yttrium aluminum garnet (Y3Al5O12), As substituting for O | DD-RSH-CAM | distance from the As atom to its nearest neighbour, O (charge +7) 1.69 Å | displacement of the As atom from the lattice site (charge +7) 2.00 Å